Q: What does DFT-r2SCAN give for the Σ19 (331)[1-10] symmetric tilt grain boundary in diamond-cubic Si (remark: from thin grains and few k-points, so it can be tenths of an eV off)?
A: The highest occupied level relative to the bulk VBM is -0.04 eV and the lowest unoccupied level relative to the bulk conduction band minimum is -0.03 eV.

Task: estimate the DFT-r2SCAN result for the Σ67 (337)[1-10] symmetric tilt grain boundary in diamond-cubic C (remark: from thin grains and few k-points, so it can be tenths of an eV off; a lower structure may exist).
Answer: highest occupied level relative to the bulk VBM -0.30 eV and lowest unoccupied level relative to the bulk conduction band minimum -0.38 eV